Computed values

Q: What does r²SCAN+D3(BJ)-ATM give for rhombohedral Zn2ScIn3O8 (#166)?
A: The static permittivity is 11.6.

Task: estimate the DFT-PBEsol result for tetragonal KCl2 (#139).
Answer: static permittivity 9.3

Task: estimate the DFT-PBEsol result for hexagonal LaCuO2 (#194).
Answer: static permittivity 12.5

Q: What does DFT-r2SCAN give for MgBeGe2As4 (I-4) (on the lattice of MgBeGe2P4) (remark: doubtful)?
A: The static permittivity is 11.7.

Q: What does DFT-PBEsol give for trigonal K3HCl2 (#164) (-1.5% uniaxial deformation along [11-20])?
A: The static permittivity is 6.2.

Q: What does DFT-r2SCAN give for trigonal Cs2LiIrBr6 (#164)?
A: The static permittivity is 7.0.

Q: What does DFT-PBEsol give for trigonal Ga3AlP2As2 (#156) (remark: doubtful)?
A: The static permittivity is 12.9.

Task: estimate the DFT-r2SCAN result for Cu3PS4 (Pmn21) (+0.8% biaxial strain in the (001) plane).
Answer: static permittivity 10.0

Q: What does DFT-PBEsol give for tetragonal Mg2CdZnSe4 (#115) (+2% equibiaxial strain in (110))?
A: The static permittivity is 9.0.

Task: estimate the DFT-r2SCAN result for monoclinic AlGa2P2Sb (#8) ((100) in-plane biaxial strain of +2%, no out-of-plane cell relaxation) (remark: doubtful).
Answer: static permittivity 12.7

Task: estimate the DFT-r2SCAN result for monoclinic GeN3Cl (#11) (remark: doubtful: it relaxed to a cell whose proportions differ from the given one's by over 8%).
Answer: static permittivity 11.8

Q: What does DFT-PBEsol give for LiZnPO4 (I-4) (-1% uniaxial strain along [100])?
A: The static permittivity is 5.8.